DFT results

- ScHfN₂ (space group P4/mmm), (110) face, 9.0 Å thick: r²SCAN surface energy 1.6 J/m2
- BaCa3Ge2 (space group Pmc21), (110) surface, 4.3 Å film: r²SCAN surface energy 0.7 J/m2
- FeNi5 (space group P4/mmm), (110) surface, 6.9 Å film: r2SCAN+rVV10 surface energy 2.9 J/m2
- Ca2Pd2Cu (space group Immm), (100) surface, 4.2 Å film: r²SCAN surface energy 1.1 J/m2
- Hg₃Se₂Te (space group Cc), (010) face, 13.3 Å thick: r²SCAN surface energy 0.2 J/m2
- ScCuIn (space group P6₃/mmc), (11-20) face, 6.7 Å thick: PET-OMat-S (machine-learned potential) surface energy 1.3 J/m2
- Zr₈N₃O₂ (space group C2/m), (110) face, 5.5 Å thick: SevenNet-l3i5 (machine-learned potential) surface energy 0.8 J/m2
- Ir5Rh4 (space group Immm), (010) surface, 8.1 Å film: HISS (remark: doubtful: it includes the strain energy of another functional's geometry) surface energy 3.2 J/m2
- RuFeSi (space group Cmcm), (100) surface, 3.8 Å film: SevenNet-l3i5 (machine-learned potential) surface energy 2.8 J/m2
- SrCuGe (space group I41md), (110) surface, 6.1 Å film: r²SCAN surface energy 0.9 J/m2
- AuCuSi (space group F-43m), (110) face, 6.1 Å thick: r2SCAN+rVV10+SOC surface energy 1.2 J/m2
- BaIrNiCu (space group R3m), (11-20) face, 8.4 Å thick: HISS (remark: doubtful: it includes the strain energy of another functional's geometry) surface energy 1.3 J/m2